First-principles data

low-density amorphous InGaZnO$_{4}$ (5.24 g/cm³), In atom (bonded to 5 O; 3.24 Å from the defect) at interstitial H (charge -1; as H on metal; nearest metals Zn at 1.8 Å, In at 1.9 Å, Zn at 2.7 Å, Ga at 2.7 Å and In at 2.8 Å)
functional: r²SCAN
remark: not checked against measurements; a learned potential made the glass; usually not the lowest form at this charge; includes a lasting rearrangement of the glass; without the cell's charged background, about 0.2 eV higher per unit of positive charge; with the core hole its sign may differ
initial-state chemical shift of the In 1s binding energy from its mean in the defect-free film: -0.39 eV
defect-induced initial-state shift in the In 1s binding energy of the same atom: 0.13 eV

amorphous SiO$_{2}$ with 4.1 OH per 100 Å² of surface, MoO2Cl2 adsorbed on a full inhibitor layer of hexamethyldisilazane (bound by SiMe3(NHSiMe3) + H* → SiC3H9* + SiC3H11N; 2.8 per nm²), less one molecule per cell,, supercell area of 1.45 nm²
functional: transition-state theory on HSE06-D3(BJ)//r2SCAN+rVV10
remark: not checked against measurements; one patch of a glass that a learned potential made; the slab has a lower form; with estimated vibrations
log10(k$_{des}$/s⁻¹) for molecular desorption at 250 °C: 11.4
log10(k$_{des}$/s⁻¹) for molecular desorption at 400 °C: 12.5
log10(k$_{des}$/s⁻¹) for molecular desorption at 550 °C: 13.2